[r2SCAN+rVV10] Sc2GeSe4 (space group Fd-3m): magnetic moment = 0.00 μB per atom
[r²SCAN] AlGa3Ni3 (space group Ia-3d, cubic): magnetic moment = 0.00 μB per atom
[r²SCAN] Ru2V2Ti3 (space group R-3m, rhombohedral): magnetic moment = 0.00 μB per atom
[r²SCAN] La3O4 (space group R-3m, rhombohedral): magnetic moment = 0.00 μB per atom